Calculated properties

Q: What does rev-vdW-DF2 give for the reaction WO2Cl2* → WOCl2* + O* on Si-terminated tetragonal WSi2(112) precovered with 12.1 O per nm² (1.24 nm² cell) (remark: this method missed its lab check on clean surfaces' barriers; the barrier may be far too high, as the path may not begin at the reactant's lowest pose; the surface itself rearranges; the layer rearranges into a higher form than its reference, and a lower one may exist; may include a further rebuilding of the surface; only an estimate, as no saddle converged)?
A: The energy of the transition state relative to the gas-phase reactant is -0.78 eV and the energy of the transition state less that on the clean surface, both relative to the gas is 1.07 eV.

Task: estimate the r2SCAN result for arsenic on the gallium site near the Al₂O₃/arsenic-terminated GaAs(001) interface (8.1 Å into the GaAs from interface 2, the lower As-terminated (001) face of GaAs against Al2O3, at a site bonded to 4 As) (remark: one site in one model; shallow levels aren't counted).
Answer: stable charge with the Fermi level at the VBM of GaAs 2 e and stable charge with the Fermi level at the CBM of GaAs 0.00 e

Q: What does r²SCAN+rVV10 give for the reaction Si-O + NH3 → Si-NH2 + H-O of one molecule with one Si-O bond in vitreous CaMgSi₂O₆ (at one 1.6 Å bond picked as typical, with the attacked Si bonded to 4 O, and the leaving O to 1 Si, 1 Mg and 1 Ca at angles of 118° and 144° to the bond) (remark: barely checked against measurements; a learned potential made the glass; other bonds change too; probably about 0.2 eV too low, to judge by coupled cluster on molecules; the search is unsure in glasses with a metal; leaves out any barrier to the bond's final parting)?
A: The transition-state energy (relative to the free gas and the empty glass) is 1.99 eV.

Q: What does PBEsol + defect scattering theory give for N at an interstitial site next to an Al vacancy (Nᵢ–V_Al) in Al₈Mo₃ [C2/m] (vacancy on the 4i Al site whose nearest neighbor is Al at 2.65 Å, cell with β = 101°) (remark: not checked against measurements; only the initial slope, as a whole at.% may add far less)?
A: The residual resistivity in the dilute limit (averaged over directions) is 1630 μΩ cm per at.%.

Q: What does HSE06 on r²SCAN+rVV10 geometries give for monoclinic (P21/c) HfO2 with Al on 6.25% of the cation sites and V on 6.25% of the cation sites (stress-free, one quasi-random Hf28Al2V2O64 cell) (remark: not checked against measurements)?
A: The theoretical band gap (counting any defect levels) is 3.27 eV.

Q: What does BEEF-vdW on rescaled rev-vdW-DF2 geometries give for H diffusing outward at the Mo(110) surface (the most weakly bound atom of an adsorbed layer of 10.7 H atoms/nm² (6 per cell), with the others left on the surface, from its most stable site 2.15 to 4.3 Å deep to that up to 2.15 Å deep) (remark: not checked against measurements; not the effective barrier, as the route passes a lower minimum that would trap the atom)?
A: The energy of the saddle point relative to the starting site (without zero-point energy) is 0.32 eV.

Task: estimate the LAK on r²SCAN geometries result for an O atom (bonded to 2 Ga and 2 Zn; to 1 Ga and 2 Zn without the defect; 2.69 Å from the defect) at an O vacancy (charge +2; the missing O was bonded to 1 Ga and 3 Zn; nearest metals Zn at 2.0 Å, Zn at 2.0 Å, Ga at 2.2 Å, Zn at 2.8 Å and Ga at 3.0 Å) in amorphous oxide with a metal composition of In:Ga:Zn = 1:3:6 (remark: such values missed their lab check; a learned potential made the glass; includes a lasting rearrangement of the glass).
Answer: quadrupole coupling C_Q of ¹⁷O 2.26 MHz

Task: estimate the r²SCAN+rVV10 result for the band of the Si-Cl stretch of Cl bonded to Si (one mode per cell) on Si(111) with each topmost Si atom capped by a single Cl (1.2 nm² cell).
Answer: mean length of the stretching bonds 2.060 Å and Cartesian force constant between the bond's two atoms (along the bond) 14.7 eV/Å²

Task: estimate the r²SCAN+rVV10 result for a Hf atom (bonded to 4 O, and to 2 O of the surface) of intact adsorbed Hf(OtBu)4 on hydroxylated monoclinic HfO₂(1̄11) surface (2.3 terminal OH/nm², 2.3 bridging OH/nm²) (coverage 0.57 per nm²).
Answer: shortest bond length Hf-O 1.93 Å, longest bond length Hf-O 2.16 Å, shortest bond length Hf-O (to the surface) 2.21 Å, longest bond length Hf-O (to the surface) 2.30 Å and height above the adsorbate-free surface's top heavy atom 1.1 Å

Task: estimate the LAK with a full core hole on r²SCAN geometries result for an O atom (of a hydroxyl; neighbours Zn at 2.04 Å (which has 4 O), In at 2.21 Å (6 O), In at 2.27 Å (5 O); H at 0.981 Å; 0.98 Å from the defect) at interstitial H (charge +1; as a hydroxyl; nearest metals Zn at 2.4 Å, Zn at 2.5 Å, In at 2.6 Å, In at 2.7 Å and In at 2.9 Å) in amorphous oxide of In and Zn in the atomic ratio 2:1 (1 eV broadening, energy scale calibrated to ZnO's measured peak) (remark: not checked against measurements; a learned potential made the glass).
Answer: peak cross-section of the O K-edge absorption (1st of 2 peaks) 1.35 Mb and peak cross-section of the O K-edge absorption (2nd of 2 peaks) 0.31 Mb

Q: What does rev-vdW-DF2 give for the surface reaction SiH₂I₂(ads) → SiHI₂(ads) + H(ads) on Ni/Si-terminated NiSi(111) initially covered with CO at 8.6 per nm² (1.16 nm² cell) (remark: this method missed its lab check on clean surfaces' barriers; the surface itself rearranges; the layer rearranges into a higher form than its reference, and a lower one may exist; the barrier may be too low, as DFT didn't follow the whole path)?
A: The reverse activation barrier from the separately adsorbed products is 1.51 eV and the energy of the transition state relative to the gas-phase reactant is 1.45 eV.

Task: estimate the r²SCAN+rVV10 result for the etch step *AlBr2 + HBr(g) → *AlBr2-Br + H (on 1 O) (HBr splitting its H-Br bond; once the site has reacted with 2 HBr) on bare α-Al2O3(0001) (1.37 nm² cell) (remark: the reference surface relaxed to a lower form; the site starts with other ligands than the equation's).
Answer: highest occupied level of the slab (before the step, relative to vacuum) -7.01 eV, lowest unoccupied level of the slab (before the step, relative to vacuum) -2.63 eV and change in the cell's outward dipole (with the products adsorbed, from the surface before the step) -0.62 e Å

Q: What does r2SCAN give for Sc substituting for Si at an a-type threading edge dislocation (TED) in silicon carbide [P6₃mc] (4H polytype, Burgers vector 1/3⟨11-20⟩, line along [0001], glide plane (1-100), lowest core structure found, one defect per 10.1 Å of line) (remark: not checked against measurements)?
A: The transition level above the bulk valence band (0/-1, at the core) is 0.74 eV and the transition level above the bulk valence band (0/-1, in the bulk) is 0.20 eV.

Q: What does HSE06 give for O-site C next to Zr-site Ga (C_O–Ga_Zr) in monoclinic zirconium oxide [P2₁/c] (charge 0, spin 1/2, on the O site with 3 Zr at a mean 2.09 Å, about C1 symmetry, nucleus: O with 3 Zr at 2.03 to 2.18 Å, 2.98 Å from the atom with the most spin) (remark: this charge is never the stable one)?
A: The isotropic ¹⁷O hyperfine coupling a is -6.80 MHz, the axial ¹⁷O hyperfine coupling b (A∥ = a + 2b) is -2.43 MHz, the quadrupole coupling eQVzz/h of ¹⁷O is 0.73 MHz, the field-gradient asymmetry η is 0.48, the net spin on the atom (in its Voronoi cell) is 0.019 electrons and the net s spin on the atom (in its PAW sphere) is 0.001 electrons.

Task: estimate the r²SCAN ΔSCF on r²SCAN+rVV10 geometries result for a Sn atom (in C6H18N3Sn; bonded to 3 N) of the adsorbed product of the step Sn(NMe2)4 → Sn(NMe2)3* + NMe2* on clean TiN(100) (coverage 0.86 per nm²) (remark: its lab check passed, but had no case like this; its calibration, in a metal, may not carry over; the product may have lower forms).
Answer: core-level Sn 3d5/2 binding energy (from the Fermi level, calibrated to one measured line) 486.84 eV

Q: What does r2SCAN give for La on Hf's site next to Ta on Hf's site in HfZrO4 [Pc] (polar orthorhombic phase, Hf and Zr in alternate (001) planes, charge -2, atom: O with 1 Ta at 2.06 Å, 2 Zr at 2.09 to 2.33 Å, 1 La at 2.29 Å and 2 O at 2.36 to 2.40 Å, 2.1 Å from the defect) (remark: the ground state's spin is unsure)?
A: The Bader charge of O (ground state) is -1.31 e and the change in the Bader charge of O (from the perfect crystal) is 0.01 e.

Task: estimate the ωB97M-V/SMD//B3LYP-D4 with 12 explicit outer waters result for aqueous [La(C6H4O2)2(H2O)5]⁻ (capped square antiprismatic, singlet, ligand bound by 4 phenolic O; ligand, in any protonation state: catecholate).
Answer: total intrinsic atomic orbital charge on the outer waters -0.38 e

Q: What does rev-vdW-DF2 give for the band of the symmetric Si-O stretch of O bonded to C and Si (mixed with the skeletal bend at Si bonded to C and three O; one mode per cell) at the reacting site after the step O-H* + SiPh(OMe)3 → O-SiPh(OMe)2* + MeOH on α-cristobalite SiO₂(101) slab bearing 4.9 single silanols (≡Si-OH) per square nanometer of surface (1.6 nm² cell) (remark: not checked against measurements; the product may have lower forms)?
A: The infrared intensity (per cell, field normal to the surface) is 27 km/mol.

Q: What does r2SCAN give for an O atom (bonded to 4 In; 3.84 Å from the defect) at interstitial H (charge -1; as H on metal; nearest metals In at 1.9 Å, In at 1.9 Å, Ga at 2.6 Å, In at 3.2 Å and Ga at 3.3 Å) in amorphous oxide of In and Ga in the atomic ratio 2:1 (remark: not checked against measurements; a learned potential made the glass; usually not the lowest form at this charge; includes a lasting rearrangement of the glass; without the cell's charged background, about 0.2 eV higher per unit of positive charge; with the core hole its sign may differ)?
A: The initial-state O 1s binding-energy shift (relative to its element's mean in the defect-free film) is -0.38 eV and the initial-state O 1s binding-energy shift (relative to the same atom without the defect) is -0.13 eV.

Q: What does r²SCAN with HSE06 band edges give for In on Ti's site in anatase TiO2 [I41/amd] (remark: a charge may not be stable; the host's gap is unsure; the carriers probably lie mostly on the host's atoms; this method missed its lab check)?
A: The transition level above valence band (+3/+2) is 0.66 eV, the transition level below conduction band (+3/+2) is 2.97 eV, the transition level above valence band (+2/+1) is 0.75 eV, the transition level below conduction band (+2/+1) is 2.89 eV, the transition level above valence band (+1/0) is 0.79 eV and the transition level below conduction band (+1/0) is 2.85 eV.

Task: estimate the optB88-vdW on rev-vdW-DF2 geometries result for an ordered monolayer of the phosphonic acid C12H27O3P (R-PO(OH)2 → RPO3H* + ½ H2, R = dodecyl) on clean ZrN(100) surface (4.77 molecules per nm², 1 per cell) (remark: not checked against measurements; noisy by about 0.05 eV).
Answer: work function of the uncoated surface 2.71 eV

Task: estimate the DD-PBE0 on HSE06 geometries result for Be on C's site next to Sn on C's site in C [Fd-3m] (charge +1, spin 1/2, about Cs symmetry, nucleus: Sn with 6 C at 1.97 to 2.28 Å and 1 Be at 2.08 Å, part of the defect, 2.0 Å from the atom with the most spin).
Answer: net spin on the atom (in its Voronoi cell) 0.022 electrons

Q: What does r2SCAN give for an O atom (of a hydroxyl; neighbours Zn at 2.00 Å (which has 3 O), In at 2.08 Å (6 O); H at 0.967 Å; 0.97 Å from the defect) at interstitial H (charge -1; as a hydroxyl; nearest metals Zn at 2.5 Å, In at 2.5 Å, Zn at 2.5 Å, In at 2.6 Å and Zn at 2.6 Å) in a-InGaZnO₄ (cooling rate 3 K/ps) (remark: such values missed their lab check; a learned potential made the glass; it may ionize in a larger cell; metals trap two of the electrons, and in HSE06 such forms are almost never as stable as charge +1; includes a lasting rearrangement of the glass; the sign means little, as η is near 1)?
A: The quadrupole coupling C_Q of ¹⁷O is 6.54 MHz and the field-gradient asymmetry η is 0.95.

Q: What does harmonic transition-state theory on RPBE//rev-vdW-DF2 give for the reaction SiH4* → SiH3* + H* on Si-terminated C54-TiSi2(111) precovered with 3.9 (Cp) per nm² (1.82 nm² cell) (remark: the layer has a lower arrangement that the search missed; the saddle has no imaginary mode on a rigid slab; the barrier may be too low, as DFT didn't follow the whole path; the reactant is unbound in this method, so this means little)?
A: The log10 of the forward rate constant in s⁻¹ (200 °C) is -6.5, the log10 of the forward rate constant in s⁻¹ (300 °C) is -3.7 and the log10 of the forward rate constant in s⁻¹ (400 °C) is -1.7.

Q: What does r2SCAN give for an O atom (bonded to 3 Ga; to 4 Ga without the defect; 3.60 Å from the defect) at an O vacancy (charge 0; the missing O was bonded to 4 Ga; nearest metals Ga at 2.0 Å, Ga at 2.1 Å, Ga at 2.3 Å, Ga at 2.3 Å and Ga at 3.1 Å) in amorphous-phase Ga₂O₃ (remark: such values missed their lab check; a learned potential made the glass)?
A: The quadrupole coupling C_Q of ¹⁷O is 5.00 MHz and the field-gradient asymmetry η is 0.80.

Task: estimate the DD-r²SCAN result for a vacancy of Si in ZrSiO4 [I41/amd] (net spin 1 μB at charge -1 and 0 μB at charge -2, in a metastable form at charge -2) (remark: one charge is never the lowest (negative U); such values missed their lab check).
Answer: relaxation energy (charge -1, from the geometry of charge -2) 2.33 eV and relaxation energy (charge -2, from the geometry of charge -1) 1.81 eV

Q: What does HSE06 ΔSCF on r²SCAN geometries give for N-site C next to Al-site Li (C_N–Li_Al) in wurtzite aluminum nitride [P6₃mc] (charge -1, atom: Al with 3 N at 1.87 to 1.93 Å and 1 C at 1.93 Å, 1.9 Å from the defect) (remark: such values missed their lab check, which had only other elements)?
A: The core-level Al 2p binding-energy shift (relative to the perfect crystal) is -0.73 eV.

Task: estimate the DD-r²SCAN result for Ta at an interstitial site (Taᵢ) in beta-silicon nitride (net spin 3 μB at charge +2 and 2 μB at charge +1) (remark: such values missed their lab check).
Answer: emission width at 0 K (electron capture at charge +2) 0.53 eV and emission width at 0 K (hole capture at charge +1) 0.57 eV

Task: estimate the HSE06 result for N interstitial near the amorphous HfO₂/amorphous InGaZn₄O₇ interface (0.6 Å into the amorphous HfO2 from interface 2, bonded to 3 O at charge +5, bonded to 1 Hf + 1 In + 1 O + 1 Zn at charge -1) (remark: one site in one model; includes a wider rearrangement of the stack; not converged with the cell's size; its depth differs with its charge; this method missed its lab check; includes rebonding).
Answer: vertical level above valence band of amorphous InGaZn4O7 (charge +3 to +4) 0.17 eV, relaxation energy after the vertical transition (charge +3 to +4) 1.29 eV and mass-weighted displacement ΔQ between the charge states (+4/+3) 8.0 amu^½ Å

Task: estimate the RPBE//rev-vdW-DF2 result for Ni(cyclo[CCHCHCHCH])(CH₂CHCH₂)* → Ni(CH₂CHCH₂)* + cyclo[CCHCHCHCH]* on Al-terminated NiAl(100) (remark: an adsorbate's ring lies on the surface, and has nearly left its metal; the saddle has no imaginary mode on a rigid slab; close to its periodic image, so may depend on the cell's size).
Answer: activation barrier from the adsorbed reactant 0.51 eV

Task: estimate the rev-vdW-DF2 result for an ordered monolayer of the sulfonic acid C8H18O3S (R-SO3H → RSO3* + H*, R = octyl, H* on a surface anion) on clean RuO₂(110) surface (remark: this kind of calculation missed its lab check; r2SCAN+rVV10's magnetism here may be an artefact; at one density or more, not every molecule is bonded to the surface; at one density or more, protons moved, so the layer isn't quite the equation's product; at one density or more, without spin, though the layer may be magnetic).
Answer: packing density with the lowest energy per molecule (out of 2.55, 3.4 and 5.1) 2.55 molecules/nm²

Q: What does r²SCAN+rVV10 give for the SnSSe-over-SnS₂ heterostructure (S-Sn-Se upward) with a top-layer displacement of 7/12 along the long cell diagonal relative to AbC CaB stacking (sites lettered from the bottom, anions in capitals, strained to a common lattice, AbC AbC is at 1/3) (remark: not checked against measurements)?
A: The energy relative to AbC AbC stacking is 17.52 meV per unit cell, the interlayer spacing between the facing atomic planes is 3.168 Å and the electrostatic potential step (vacuum above minus below) is 302.6 mV.